Q: What does LAK with a full core hole on r²SCAN geometries give for an O atom (neighbours Zn at 1.93 Å (which has 4 O), Zn at 1.94 Å (4 O), Zn at 1.94 Å (4 O), In at 2.16 Å (6 O)) in amorphous In-Ga-Zn oxide (In:Ga:Zn = 1:1:4) (defect-free, quenched sample 2, 1 eV broadening, energy scale calibrated to ZnO's measured peak) (remark: not checked against measurements; a learned potential made the glass)?
A: The absolute height of the 1st of 4 peaks in the oxygen K-edge absorption spectrum is 0.84 Mb, the absolute height of the 2nd of 4 peaks in the oxygen K-edge absorption spectrum is 0.80 Mb, the σ_abs at the 3rd of 4 O K-edge peaks is 0.80 Mb and the maximum cross-section of the 4th of 4 peaks in the O K-edge absorption spectrum is 0.56 Mb.